Computed values

We ran DFT-r2SCAN on an O atom (bonded to 2 Ga and 1 Zn; 3.61 Å from the defect) at interstitial H (charge -1; as H on metal; nearest metals Ga at 1.5 Å, Zn at 2.6 Å, Ga at 3.0 Å, Ga at 3.0 Å and Ga at 3.1 Å) in In-Ga-Zn oxide (amorphous, 1:3:2 metal atomic ratio) (remark: not checked against measurements; a learned potential made the glass; usually not the lowest form at this charge; without the cell's charged background, about 0.2 eV higher per unit of positive charge; with the core hole its sign may differ) and found that its initial-state O 1s core-level shift (CLS) from the mean O binding energy in the defect-free film is 0.19 eV and its O 1s binding energy shift in the initial-state approximation, relative to the same atom without the defect is -0.05 eV.

We ran DFT-r2SCAN on an O atom (bonded to 1 In, 1 Ga and 2 Zn; 3.37 Å from the defect) at interstitial H (charge -1; as a hydroxyl; nearest metals In at 2.5 Å, In at 2.6 Å, In at 2.8 Å, Zn at 2.8 Å and Ga at 3.0 Å) in In-Ga-Zn oxide (amorphous, 1:1:2 metal atomic ratio) (remark: not checked against measurements; a learned potential made the glass; metals trap two of the electrons, and in HSE06 such forms are almost never as stable as charge +1; includes a lasting rearrangement of the glass; without the cell's charged background, about 0.2 eV higher per unit of positive charge; with the core hole its sign may differ) and found that its initial-state O 1s core-level shift (CLS) from the mean O binding energy in the defect-free film is -0.11 eV and its O 1s binding energy shift in the initial-state approximation, relative to the same atom without the defect is 0.15 eV.

We ran DFT-r2SCAN on an O atom (bonded to 3 In; 3.05 Å from the defect) at interstitial H (charge -1; as H on metal; nearest metals In at 1.9 Å, In at 2.0 Å, In at 2.7 Å, Zn at 2.9 Å and In at 3.2 Å) in In-Ga-Zn oxide (amorphous, 3:1:1 metal atomic ratio) (remark: not checked against measurements; a learned potential made the glass; usually not the lowest form at this charge; includes a lasting rearrangement of the glass; without the cell's charged background, about 0.2 eV higher per unit of positive charge; with the core hole its sign may differ) and found that its initial-state O 1s core-level shift (CLS) from the mean O binding energy in the defect-free film is -0.39 eV and its O 1s binding energy shift in the initial-state approximation, relative to the same atom without the defect is 0.00 eV.

When an O atom (bonded to 4 In; 3.72 Å from the defect) at interstitial H (charge -1; as a hydroxyl; nearest metals Zn at 2.5 Å, In at 2.7 Å, In at 2.8 Å, Ga at 2.9 Å and Zn at 2.9 Å) in In-Ga-Zn oxide (amorphous, 2:2:1 metal atomic ratio) is calculated with DFT-r2SCAN (remark: not checked against measurements; a learned potential made the glass; it may ionize in a larger cell; metals trap two of the electrons, and in HSE06 such forms are almost never as stable as charge +1; includes a lasting rearrangement of the glass; without the cell's charged background, about 0.2 eV higher per unit of positive charge; with the core hole its sign may differ), the initial-state O 1s core-level shift (CLS) from the mean O binding energy in the defect-free film is 0.35 eV and the O 1s binding energy shift in the initial-state approximation, relative to the same atom without the defect is -0.31 eV.

We ran DFT-r2SCAN on an O atom (bonded to 1 In, 1 Ga and 1 Zn; 3.21 Å from the defect) at an O vacancy holding one H (charge -1; as H on metal; the missing O was bonded to 2 In and 1 Zn; nearest metals In at 2.0 Å, Zn at 2.3 Å, In at 2.5 Å, Ga at 2.8 Å and Ga at 3.4 Å) in In-Ga-Zn oxide (amorphous, 3:2:1 metal atomic ratio) (remark: not checked against measurements; a learned potential made the glass; it may ionize in a larger cell; metals trap two of the electrons, and in HSE06 such forms are almost never as stable as charge +1; without the cell's charged background, about 0.2 eV higher per unit of positive charge; with the core hole its sign may differ) and found that its initial-state O 1s core-level shift (CLS) from the mean O binding energy in the defect-free film is -0.20 eV and its O 1s binding energy shift in the initial-state approximation, relative to the same atom without the defect is 0.21 eV.

When an O atom (neighbours In at 2.02 Å (which has 5 O), In at 2.05 Å (5 O), In at 2.17 Å (5 O); 2.24 Å from the defect) at an O vacancy (charge +2; the missing O was bonded to 3 In; nearest metals In at 2.3 Å, In at 2.6 Å, In at 2.7 Å, Ga at 2.8 Å and Ga at 3.1 Å) in amorphous InGaZnO4 cooled from the melt at 3 K/ps is calculated with DFT-r2SCAN (remark: not checked against measurements; a learned potential made the glass; without the cell's charged background, about 0.2 eV higher per unit of positive charge; with the core hole its sign may differ), the initial-state O 1s core-level shift (CLS) from the mean O binding energy in the defect-free film is 0.04 eV and the O 1s binding energy shift in the initial-state approximation, relative to the same atom without the defect is 0.76 eV.

When an O atom (bonded to 1 In and 2 Ga; 3.72 Å from the defect) at an O vacancy holding one H (charge +1; as H on metal; the missing O was bonded to 1 In and 2 Ga; nearest metals Ga at 1.8 Å, In at 2.2 Å, Ga at 2.9 Å, Ga at 3.4 Å and Ga at 3.6 Å) in In-Ga-Zn oxide (amorphous, 2:3:1 metal atomic ratio) is calculated with DFT-r2SCAN (remark: not checked against measurements; a learned potential made the glass; includes a lasting rearrangement of the glass; without the cell's charged background, about 0.2 eV higher per unit of positive charge; with the core hole its sign may differ), the initial-state O 1s core-level shift (CLS) from the mean O binding energy in the defect-free film is -0.54 eV and the O 1s binding energy shift in the initial-state approximation, relative to the same atom without the defect is -0.06 eV.

We ran DFT-r2SCAN on an O atom (bonded to 1 In, 1 Ga and 1 Zn; 3.25 Å from the defect) at an O vacancy holding two H (charge 0; as two H on metals; the missing O was bonded to 3 In; nearest metals In at 2.0 Å, In at 2.4 Å, In at 2.5 Å, In at 2.6 Å and In at 3.1 Å) in In-Ga-Zn oxide (amorphous, 5:1:6 metal atomic ratio) (remark: not checked against measurements; a learned potential made the glass; includes a lasting rearrangement of the glass; with the core hole its sign may differ) and found that its initial-state O 1s core-level shift (CLS) from the mean O binding energy in the defect-free film is -0.34 eV and its O 1s binding energy shift in the initial-state approximation, relative to the same atom without the defect is -0.18 eV.

We ran DFT-r2SCAN on an O atom (bonded to 2 In and 2 Zn; 2.99 Å from the defect) at interstitial H (charge -1; as a hydroxyl; nearest metals In at 2.6 Å, In at 2.7 Å, Zn at 2.8 Å, Ga at 2.8 Å and Zn at 3.2 Å) in In-Ga-Zn oxide (amorphous, 2:1:1 metal atomic ratio) (remark: not checked against measurements; a learned potential made the glass; it may ionize in a larger cell; metals trap two of the electrons, and in HSE06 such forms are almost never as stable as charge +1; without the cell's charged background, about 0.2 eV higher per unit of positive charge; with the core hole its sign may differ) and found that its initial-state O 1s core-level shift (CLS) from the mean O binding energy in the defect-free film is -0.11 eV and its O 1s binding energy shift in the initial-state approximation, relative to the same atom without the defect is 0.06 eV.

When an O atom (bonded to 1 In and 2 Zn; 1.64 Å from the defect) at an O vacancy holding two H (charge +2; as one H on metal and a hydroxyl; the missing O was bonded to 2 In and 2 Zn; nearest metals Zn at 2.0 Å, In at 2.1 Å, In at 2.6 Å, Zn at 3.0 Å and Zn at 3.0 Å) in a-InZnO (In:Zn = 1:2) is calculated with DFT-r2SCAN (remark: not checked against measurements; a learned potential made the glass; without the cell's charged background, about 0.2 eV higher per unit of positive charge; with the core hole its sign may differ), the initial-state O 1s core-level shift (CLS) from the mean O binding energy in the defect-free film is 0.66 eV and the O 1s binding energy shift in the initial-state approximation, relative to the same atom without the defect is 0.46 eV.

When an O atom (bonded to 1 Ga and 2 Zn; 2.85 Å from the defect) at an O vacancy (charge +2; the missing O was bonded to 4 Zn; nearest metals Zn at 2.2 Å, Zn at 2.6 Å, Zn at 3.0 Å, Ga at 3.1 Å and Zn at 3.2 Å) in a-GaZnO (Ga:Zn = 1:2) is calculated with DFT-r2SCAN (remark: not checked against measurements; a learned potential made the glass; without the cell's charged background, about 0.2 eV higher per unit of positive charge; with the core hole its sign may differ), the initial-state O 1s core-level shift (CLS) from the mean O binding energy in the defect-free film is 0.01 eV and the O 1s binding energy shift in the initial-state approximation, relative to the same atom without the defect is 0.33 eV.

We ran DFT-r2SCAN on an O atom (bonded to 1 Ga and 2 Zn; 3.83 Å from the defect) at interstitial H (charge -1; as a hydroxyl; nearest metals Zn at 2.4 Å, Zn at 2.4 Å, Zn at 2.4 Å, Ga at 2.9 Å and Zn at 2.9 Å) in a-GaZnO (Ga:Zn = 1:5) (remark: not checked against measurements; a learned potential made the glass; metals trap two of the electrons, and in HSE06 such forms are almost never as stable as charge +1; without the cell's charged background, about 0.2 eV higher per unit of positive charge; with the core hole its sign may differ) and found that its initial-state O 1s core-level shift (CLS) from the mean O binding energy in the defect-free film is -0.39 eV and its O 1s binding energy shift in the initial-state approximation, relative to the same atom without the defect is -0.18 eV.